Computed values

We ran DFT-PBEsol on vanadium incorporated on the molybdenum sublattice in double perovskite SFMO (I4/m) (site fraction 1/4) and found that its energy of substitution is -1.14 eV.
We ran PET-OMAD-S (machine-learned potential) on scandium incorporated on the tantalum sublattice in MnNb<sub>2</sub>Ta<sub>2</sub> (I4/mmm) (site fraction 1/10) and found that its energy of substitution is 0.55 eV.
When silicon incorporated on the aluminum sublattice (6-fold site) in Al<sub>7</sub>Mg<sub>2</sub>Ba<sub>3</sub> (R-3m) (site fraction 1/28) is calculated with AM05 (remark: doubtful: it includes the strain energy of another functional's geometry), the energy of substitution is -0.13 eV.
We ran hybrid DFT (HSE06) on Ti substituting for Ta in rock-salt TaC (Fm-3m) (1 in 27) and found that its energy of substitution is -1.04 eV.
We ran WC on tin incorporated on the gallium sublattice (site 3 of 3) in ordered In<sub>0.125</sub>Ga<sub>0.5</sub>Al<sub>0.375</sub>P (Pm) (site fraction 1/8) (remark: doubtful: it includes the strain energy of another functional's geometry) and found that its energy of substitution is 1.48 eV.
We ran vdW-DF3-opt2 on lead incorporated on the bismuth sublattice (3-fold site) in Bi<sub>2</sub>OS<sub>2</sub> (Cmc2<sub>1</sub>) (site fraction 1/12) (remark: doubtful: it includes the strain energy of another functional's geometry) and found that its energy of substitution is 0.70 eV.
We ran MS1 on hafnium incorporated on the tantalum sublattice in Al<sub>6</sub>VTa (P4/mmm) (site fraction 1/4) (remark: doubtful: it includes the strain energy of another functional's geometry) and found that its energy of substitution is -0.15 eV.
We ran r²SCAN+D3(BJ) on sulfur incorporated on the bromine sublattice in a sheet of RhTeBr (site fraction 1/12) and found that its energy of substitution is 1.10 eV.
When rhodium incorporated on the nickel sublattice in ε-FeSi-type nickel monosilicide (site fraction 1/16) is calculated with DFT (r2SCAN), the energy of substitution is -0.86 eV.
We ran r²SCAN+rVV10 on As substituting for Si (site 3 of 3) in Ca2RhPt3Si4 (C222) (1 in 12) and found that its energy of substitution is 0.44 eV.
When antimony incorporated on the germanium sublattice (site 6 of 9) in ordered Ge<sub>0.5625</sub>Si<sub>0.4375</sub> (P3m1) (site fraction 1/27) is calculated with optPBE-vdW (remark: doubtful: it includes the strain energy of another functional's geometry), the energy of substitution is 1.06 eV.
We ran BEEF-vdW on nickel incorporated on the rhodium sublattice in L10 RhV (site fraction 1/16) (remark: doubtful: it includes the strain energy of another functional's geometry) and found that its energy of substitution is 0.38 eV.
We ran DFT (r2SCAN) on Ru substituting for Rh (next to 8 Rh and 4 V) in VRh6Ga (P4/mmm) (1 in 24) and found that its energy of substitution is 0.45 eV.
When lithium incorporated on the copper sublattice in Al<sub>4</sub>CuRh<sub>3</sub> (Pmmm) (site fraction 1/4) is calculated with DFT-PBEsol, the energy of substitution is -0.04 eV.
We ran DFT (r2SCAN) on germanium incorporated on the phosphorus sublattice (site 1 of 3) in ordered In<sub>0.5</sub>Ga<sub>0.5</sub>P<sub>0.75</sub>Sb<sub>0.25</sub> (P3m1) (site fraction 1/12) (remark: doubtful) and found that its energy of substitution is 1.18 eV.
We ran DFT-PBEsol on arsenic incorporated on the phosphorus sublattice (next to 2 Pd and 2 Si) in PdSi<sub>2</sub>P<sub>3</sub> (Imm2) (site fraction 1/15) and found that its energy of substitution is 0.37 eV.
We ran hybrid DFT (HSE06) on aluminum incorporated on the magnesium sublattice in InYMg (P31m) (site fraction 1/9) and found that its energy of substitution is 0.28 eV.
We ran hybrid DFT (HSE06) on ruthenium incorporated on the indium sublattice in chalcopyrite copper indium sulfide (site fraction 1/8) and found that its energy of substitution is 2.36 eV.
We ran DFT-PBEsol on palladium incorporated on the copper sublattice (site 3 of 3) in AlCu<sub>4</sub>Ti<sub>3</sub> (Pmm2) (site fraction 1/16) and found that its energy of substitution is -0.90 eV.
We ran hybrid DFT (HSE06) on sodium incorporated on the silicon sublattice (site 2 of 2) in palladium silicide (Pd<sub>2</sub>Si) (P31m) (site fraction 1/9) and found that its energy of substitution is 1.98 eV.
We ran DFT (r2SCAN) on In substituting for Ga in Ti3MoGa2 (P4/mmm) (1 in 8) and found that its energy of substitution is 0.71 eV.
We ran DFT (r2SCAN) on platinum incorporated on the molybdenum sublattice in MoTaN (P4/nmm) (site fraction 1/8) and found that its energy of substitution is 0.97 eV.
We ran rev-vdW-DF2 on zinc incorporated on the gallium sublattice in GaIr<sub>5</sub>Mg<sub>2</sub>B<sub>2</sub> (P4/mbm) (site fraction 1/4) (remark: doubtful: it includes the strain energy of another functional's geometry) and found that its energy of substitution is 0.61 eV.
When titanium incorporated on the tungsten sublattice in Mo<sub>2</sub>WNb (F-43m) (site fraction 1/8) is calculated with DFT (r2SCAN), the energy of substitution is -0.21 eV.
When bismuth incorporated on the tellurium sublattice (site 2 of 2) in Al<sub>2</sub>CaTe<sub>4</sub> (Cccm) (site fraction 1/16) is calculated with DFT (r2SCAN), the energy of substitution is 2.13 eV.
When Cu substituting for Co in Co2NiGa3 (P4/mmm) (1 in 8) is calculated with PET-OMat-S (machine-learned potential), the energy of substitution is 0.63 eV.
When carbon incorporated on the boron sublattice in Pd<sub>6</sub>Ba<sub>2</sub>BAs (R-3m) (site fraction 1/4) is calculated with DFT (r2SCAN), the energy of substitution is 1.53 eV.
When chlorine incorporated on the oxygen sublattice (site 3 of 4) in CuAg<sub>2</sub>AsO<sub>4</sub> (P1) (site fraction 1/16) is calculated with MACE-MPA-0 (machine-learned potential), the energy of substitution is 0.98 eV.
We ran r²SCAN+rVV10 on manganese incorporated on the molybdenum sublattice (site 1 of 2) in Mo<sub>2</sub>NbTa<sub>4</sub>C<sub>7</sub> (Cm) (site fraction 1/6) and found that its energy of substitution is 0.15 eV.
We ran hybrid DFT (HSE06) on Se substituting for Si in Mg2SiO4 (P-3m1) (1 in 6) and found that its energy of substitution is 8.61 eV.
We ran DFT (LDA) on Te substituting for Cl (4-fold site) in KCl3 (P-1) (1 in 24) (remark: doubtful: it includes the strain energy of another functional's geometry) and found that its energy of substitution is 1.11 eV.
We ran optB86b-vdW on hafnium incorporated on the titanium sublattice in Al<sub>8</sub>PdTi<sub>2</sub> (P4/mmm) (site fraction 1/8) (remark: doubtful: it includes the strain energy of another functional's geometry) and found that its energy of substitution is 0.02 eV.